With LAK on r²SCAN geometries, we obtain for an O atom (bonded to 1 In and 2 Ga at 1.82 to 2.21 Å) (the 2nd highest in coupling of 3 such) in amorphous indium gallium oxide with an atomic In:Ga ratio of 1:5 (quenched structure 6, no defects) (remark: such values missed their lab check; a learned potential made the glass) a C_Q (e²qQ/h) of ¹⁷O of 5.62 MHz. Calculations on the recoil ejection of F from the surface of F-modified Ru(0001) (4.0 F nm⁻² added to the bare surface) (single recoil event of 4.32 eV, F knocked outward at 0° to the surface normal, starting 0.01 Å below the highest atom, 3 F-Ru bonds to the substrate, 0.76 nm² supercell at 0 K) with r²SCAN molecular dynamics (remark: the fragment may still share charge with the slab where its flight was stopped) yield an attractive force drawing F back to the surface after 8.33 fs of 2.30 eV/Å, an attractive force drawing F back to the surface after 18.15 fs of 2.11 eV/Å, an attractive force drawing F back to the surface after 28.22 fs of 1.51 eV/Å, an attractive force drawing F back to the surface after 43.21 fs of 0.59 eV/Å and an attractive force drawing F back to the surface after 60.78 fs of 0.38 eV/Å. With ωB97X-D3(BJ), we obtain for the gas-phase protolysis ZrCl4 + PH3 → Zr(PH2)Cl3 + HCl an entropy of reaction at 298 K and 1 bar of 21.9 J/(mol K) and a zero-point energy correction to the reaction enthalpy of -6.2 kJ mol⁻¹. Calculations on the reaction in which H2O2 oxidizes the Si-Si bond of the silicon model cluster Si(OH)3-SiH2F in water (microsolvated by 3 additional H2O, c(etchant) = 1 mol/L, oxidation in multiple steps) with ωB97M-V/SMD//B3LYP-D4 (remark: this method missed its lab check; the change with temperature is unreliable) yield a Δ‡G at 80 °C (greatest increase from the reactants or any preceding local minimum) of 75.9 kJ mol⁻¹ and a log10 of the Eyring rate constant per bond (s⁻¹) at 80 °C and 1 M etchant of 1.6. With HSE06 on r²SCAN geometries, we obtain for a Ga atom (bonded to 4 O; 3.99 Å from the defect) at an O vacancy holding one H (charge +1; as H on metal; the missing O was bonded to 3 In and 1 Ga; nearest metals Ga at 1.9 Å, In at 2.3 Å, In at 2.6 Å, In at 2.7 Å and Ga at 3.6 Å) in amorphous In-Ga oxide (In:Ga = 1:1) (remark: such values missed their lab check; a learned potential made the glass; the sign means little, as η is near 1) a quadrupole interaction constant C_Q of the ⁷¹Ga nucleus of 15.4 MHz. Calculations on the gas-phase ion-pair formation e⁻ + W(CO)4(PMe3) → W(CO)3(PMe3)⁻ + CO⁺ + e⁻ with r²SCAN-D4//ωB97X-D3(BJ) (remark: not checked against measurements) yield a thermodynamic energy threshold E_thr at 0 K of 14.56 eV. Calculations on a N interstitial defect (N_{i}) in alpha-germanium monoselenide in Pnma with HSE06 (remark: a charge may not be stable; a lower state may be missing; this method missed its lab check) yield a (-1/-3) CTL below the CBM of 0.12 eV. Calculations on a T-phase (P42/nmc) HfO2 (001) film with 6 layers of metal ions and vacuum on both sides (indexed with a = 3.6 Å, b = 3.6 Å, c = 5.2 Å, 1 × (O → 2 F) per 25 Å² surface cell on each side) with r²SCAN+rVV10 (remark: not checked against measurements; the film left that phase as it relaxed, and what it became depends on the search) yield an excess normal force per unit width per face along the 5.04 Å cell edge (positive in tension) of -4.84 N/m, an excess in-plane normal force per unit width per face perpendicular to the 5.04 Å cell edge (positive in tension) of -5.85 N/m and a magnitude of the shear component of the excess stress per face along the 5.04 Å axis of 1.38 N/m. With r²SCAN, we obtain for a single interstitial Na atom in a-HfSiO4 (q = +1, average of the lowest-energy sites of the cells) (remark: a learned potential made the glass) a net atomic charge of Na from Bader analysis of 0.91 e and a total magnetisation of 0.0 Bohr magnetons. Calculations on the etch step F2(g) → F (on a further H) + F (on a further Si), with the surface's N-Si and Si-N and N-H and Si-N parted, which frees HF, with the surface's N-Si, N-Si and N-N formed (the first reaction of F2 near the Si-N back bond (to *NH) of (*N)2(*NH)SiF) on amorphous Si3N4 with 4.3 F and 4.3 NH per nm² (at a site with one Si that starts bonded to F at 1.59, N at 1.69, N at 1.80 and N at 1.84 Å, 1.16 nm² cell) with r²SCAN+rVV10 (remark: this method missed its lab check on barriers; another bond may react more easily; its edge-sharing tetrahedra may be unusually reactive; no saddle was found; one patch of a glass that a learned potential made; one site of one small amorphous model; the surface is metastable, as it has a lower form) yield an E_act (measured from the beginning of the reaction pathway) of 0.00 eV. With LAK on r²SCAN geometries, we obtain for CdTe (F-43m) with N replacing 3.12% of the Te atoms (4.5×10²⁰ cm⁻³) (ordered neutral dopants, r2SCAN+rVV10 lattice parameters of the pristine host, spin-orbit coupling neglected) (remark: not checked against measurements) a Fermi velocity relative to that of the undoped band, corrected for supercell zone folding of 0.94, a spectral weight retained by the unfolded band at EF of 92 %, a proportion of the band's wavefunction weight on N sites at E = EF of 1.9 % and a projection of the pristine host band onto the atom the dopant replaces, at the Fermi surface of 2.6 %. With G0W0@ωB97X-D3(BJ)//ωB97X-D3(BJ), we obtain for gaseous SiMe3(NH2) (name: aminotrimethylsilane) (remark: not checked against measurements) a binding energy of occupied level 11, counted from the highest, with levels of like energy grouped of 22.0 eV, a binding energy of occupied level 12, counted from the highest, with levels of like energy grouped of 22.8 eV and a binding energy of occupied level 13, counted from the highest, with levels of like energy grouped of 26.5 eV.